Calculated properties

clean GaAs(110) surface, surface As atom (bonded to 3 Ga, and to F of the adsorbate; 0.4 Å below the adsorbate-free surface's top heavy atom) beside reacted XeF2 (split into Xe (with no bond to the surface), F (on Ga) and F (on As)), coverage 0.74 per nm²
functional: r2SCAN ΔSCF on r2SCAN+rVV10 geometries
remark: its lab check passed, but had no case like this; other products may be lower
core-level As 3d5/2 binding-energy shift (relative to the substrate's own line): 1.34 eV
initial-state part of the As 3d5/2 shift (relative to the substrate's own line): 1.04 eV
final-state (screening) part of the As 3d5/2 shift (relative to the substrate's own line): 0.30 eV

clean GaN(10-10) surface, As atom (bonded to 3 H, and to Ga of the surface) of intact adsorbed AsH3, coverage 1.01 per nm²
functional: PBEsol ΔSCF on r2SCAN+rVV10 geometries
remark: not checked against measurements
core-level As 3d5/2 binding-energy shift (relative to As bonded to 3 H in gaseous AsH3): -0.48 eV